Simulation summary

We ran r2SCAN on substitutional Ga on the Si site at the 90° Shockley partial dislocation in cubic silicon (Si) in Fd-3m (Burgers vector 1/6⟨112⟩, line along ⟨110⟩, glide plane (111), core structure: glide set, with the single-period reconstruction, one defect per 15.4 Å of line) (remark: this method missed its lab check) and found that its binding energy to the dislocation (positive if they attract, Fermi level 0.08 eV above the valence band) is 0.35 eV and its binding energy to the dislocation (positive if they attract, Fermi level 0.59 eV above the valence band) is 0.35 eV.

When Mg_Ga substitutional defect at a 30° Shockley partial with Ga core in cubic gallium(III) arsenide (GaAs) in F-43m (Burgers vector 1/6⟨112⟩, line along ⟨110⟩, glide plane (111), core structure: glide set, with its core atoms paired along the line, one defect per 16.0 Å of line) is calculated with r2SCAN (remark: this method missed its lab check in Si; includes the potential of a charged line, which depends on the cell), the binding energy to the dislocation (positive if they attract, Fermi level 0.18 eV above the valence band) is 0.69 eV and the binding energy to the dislocation (positive if they attract, Fermi level 0.88 eV above the valence band) is 0.23 eV.

When an interstitial fluorine atom at a ⟨100⟩-type edge dislocation in cubic molybdenum (Mo) in Im-3m (b = ⟨100⟩, ξ ∥ ⟨011⟩, (011) glide plane, defect repeated periodically every 8.9 Å along the line) is calculated with PBEsol (remark: the same calculation in r2SCAN missed its lab check in other metals), the binding energy to the dislocation (positive if they attract) is 3.99 eV.

We ran r²SCAN on PBEsol geometries on Ir-site Al impurity at the 60° dislocation (b = 1/2⟨110⟩) in cubic iridium (Ir) in Fm-3m (dislocation with b = 1/2⟨110⟩ lying along ⟨110⟩ in the (111) slip plane, defect–image distance 8.1 Å along the line) (remark: this method missed its lab check in other metals) and found that its binding energy to the dislocation (positive if they attract) is 0.40 eV.

When substitutional In on the P site at the P core of the undissociated 60° dislocation in cubic indium(III) phosphide (InP) in F-43m (Burgers vector 1/2⟨110⟩, line along ⟨110⟩, glide plane (111), core structure: glide set, with a 5/7 ring and a single period, one defect per 16.7 Å of line) is calculated with r2SCAN (remark: this method missed its lab check in Si; includes the potential of a charged line, which depends on the cell), the binding energy to the dislocation (positive if they attract, Fermi level 63% of the way up the gap, charge +2 at the core and 0 in the bulk) is 2.65 eV, the binding energy to the dislocation (positive if they attract, charge +2) is 3.47 eV and the binding energy to the dislocation (positive if they attract, charge +1) is 2.78 eV.

When Ni_Si at a 30° Si-core Shockley partial on the (0001) basal plane of hexagonal silicon carbide (SiC) in P6_3mc (4H polytype, Burgers vector 1/3⟨1-100⟩, line along ⟨11-20⟩, glide plane (0001), core structure: glide set, with its core atoms paired along the line, one defect per 12.3 Å of line) is calculated with HSE06 on r²SCAN geometries (remark: the same calculation in r2SCAN missed its lab check in Si), the binding energy to the dislocation (positive if they attract, Fermi level at mid-gap, charge 0 at the core and -1 in the bulk) is 1.59 eV, the binding energy to the dislocation (positive if they attract, charge 0) is 2.33 eV and the binding energy to the dislocation (positive if they attract, charge -1) is 1.54 eV.

When substitutional Pt (W site) at the 1/2⟨111⟩ dislocation of screw character in cubic tungsten (W) in Im-3m (b = 1/2⟨111⟩, ξ ∥ ⟨111⟩, defect repeated periodically every 8.2 Å along the line) is calculated with PBEsol (remark: the same calculation in r2SCAN missed its lab check), the binding energy to the dislocation (positive if they attract) is 1.39 eV.

We ran HSE06 on r²SCAN geometries on copper interstitial at the 90° Shockley partial in cubic germanium (Ge) in Fd-3m (Burgers vector 1/6⟨112⟩, line along ⟨110⟩, glide plane (111), core structure: glide set, with the double-period reconstruction, one defect per 16.1 Å of line) (remark: the same calculation in r2SCAN missed its lab check in Si; an electronic state is unsure) and found that its binding energy to the dislocation (positive if they attract, Fermi level at mid-gap, charge -1 at the core and +1 in the bulk) is 0.51 eV and its binding energy to the dislocation (positive if they attract, charge +1) is 0.49 eV.

When Fe on Ga's site at the threading edge (a-type) dislocation in GaN in P63mc (Burgers vector 1/3⟨11-20⟩, line along [0001], glide plane (1-100), core structure: 5/7 ring, one defect per 10.4 Å of line) is calculated with r2SCAN (remark: this method missed its lab check in Si), the binding energy to the dislocation (positive if they attract, Fermi level 1.14 eV above the valence band) is 1.05 eV and the binding energy to the dislocation (positive if they attract, Fermi level 1.99 eV above the valence band) is 1.03 eV.

We ran PBEsol on copper interstitial at an edge dislocation with Burgers vector b = 1/2⟨110⟩ in cubic copper (Cu) in Fm-3m (dislocation with b = 1/2⟨110⟩ lying along ⟨112⟩ in the (111) slip plane, defect–image distance 8.7 Å along the line) (remark: the same calculation in r2SCAN missed its lab check; may not be converged with the cell's size) and found that its binding energy to the dislocation (positive if they attract) is 1.89 eV.

When Rh-site Mn impurity at the 60° dislocation (b = 1/2⟨110⟩) in cubic metallic rhodium (Rh) in Fm-3m (dislocation with b = 1/2⟨110⟩ lying along ⟨110⟩ in the (111) slip plane, defect–image distance 8.0 Å along the line) is calculated with PBEsol (remark: the same calculation in r2SCAN missed its lab check in other metals), the binding energy to the dislocation (positive if they attract) is 0.21 eV.

We ran r²SCAN on PBEsol geometries on Ge_Al at the 1/2⟨110⟩ edge dislocation in cubic aluminum (Al) in Fm-3m (dislocation with b = 1/2⟨110⟩ lying along ⟨112⟩ in the (111) slip plane, defect–image distance 9.8 Å along the line) (remark: this method missed its lab check) and found that its binding energy to the dislocation (positive if they attract) is 0.17 eV.